Task: estimate the transition-state theory on ωB97M-V//r²SCAN+rVV10 result for H2O adsorbed on a full inhibitor layer of trimethoxy(propyl)silane (bound by Si(nPr)(OMe)3 + H* → SiC5H13O2* + CH4O; 2.8 per nm²) on amorphous SiO2 with 4.1 OH per nm² (1.45 nm² cell, gas at 10 Pa) (remark: r2SCAN+rVV10 missed its lab check on layers' densities and losses; one patch of a glass that a learned potential made; the slab has a lower form).
Answer: log10 θ_mol,eq (fractional, non-reactive) at 250 °C -8.3

Q: What does transition-state theory on ωB97M-V//r²SCAN+rVV10 give for trimethylaluminium adsorbed on a full inhibitor layer of bis(dimethylamino)dimethylsilane (bound by SiMe2(NMe2)2 + H* → SiC4H12N* + C2H7N; 1.8 per nm²) on amorphous Al₂O₃ with 7.2 OH/nm² (surface cell area 1.11 nm², p = 10 Pa) (remark: not checked against measurements; one patch of a glass that a learned potential made; the slab has a lower form; with estimated vibrations)?
A: The log10 θ_mol,eq (fractional, non-reactive) at 250 °C is -0.1.

Task: estimate the transition-state theory on r²SCAN+rVV10 result for tetrakis(dimethylamido)hafnium adsorbed on a full inhibitor layer of butyltrihydroxysilane (bound by Si(nBu)(OH)3 + NH2* → SiC4H11O3* + NH3; 3.4 per nm²), less one molecule per cell, on amorphous Si₃N₄ film surface with NH₂ and NH site densities of 4.3 and 4.3 nm⁻², respectively (surface cell area 1.16 nm², p = 10 Pa) (remark: not checked against measurements; one patch of a glass that a learned potential made; the reference layer relaxed to a lower form; the slab has a lower form; with estimated vibrations).
Answer: log10 θ_mol,eq (fractional, non-reactive) at 250 °C -3.9

Task: estimate the transition-state theory on optB88-vdW//r²SCAN+rVV10 result for TiCl4 adsorbed on a full inhibitor layer of bis(dimethylamino)dimethylsilane (bound by SiMe2(NMe2)2 → SiC6H17N2* + ½ H2; 1.9 per nm²) on clean Ru(0001) surface (surface cell area 1.57 nm², p = 10 Pa) (remark: not checked against measurements; it binds more strongly between the inhibitors; the adsorbed precursor is ionized, so this holds only at about one per cell; with estimated vibrations).
Answer: log10 θ_mol,eq (fractional, non-reactive) at 250 °C -3.4

Q: What does transition-state theory on r²SCAN+rVV10 give for MoO2Cl2 adsorbed on a full inhibitor layer of diethyl sulfide (bound by Et2S → C2H5S* + C2H5*; 2.2 per nm²), less one molecule per cell, on bare TiN(100) surface (surface cell area 1.78 nm², p = 10 Pa) (remark: not checked against measurements; with estimated vibrations)?
A: The log10 θ_mol,eq (fractional, non-reactive) at 400 °C is 0.0.

Q: What does transition-state theory on rev-vdW-DF2//r²SCAN+rVV10 give for tetrakis(ethylmethylamido)hafnium adsorbed on a full inhibitor layer of butylphosphonic acid (bound by BuPO3H2 → PC4H10O3* + ½ H2; 5.4 per nm²), less one molecule per cell, on bare W(110) (1.48 nm² cell, gas at 10 Pa) (remark: not checked against measurements; the reference layer relaxed to a lower form; with estimated vibrations)?
A: The log10 θ_mol,eq (fractional, non-reactive) at 250 °C is -11.6.

Task: estimate the transition-state theory on ωB97M-V//r²SCAN+rVV10 result for tetrakis(dimethylamido)hafnium adsorbed on a full inhibitor layer of acetylacetone (enol) (bound by Hacac + OH* → C5H7O2* + H2O; 3.3 per nm²), less one molecule per cell, on amorphous HfO₂ with 6.7 OH/nm² (surface cell area 1.19 nm², p = 10 Pa) (remark: not checked against measurements; one patch of a glass that a learned potential made; with estimated vibrations).
Answer: log10 θ_mol,eq (fractional, non-reactive) at 250 °C -7.8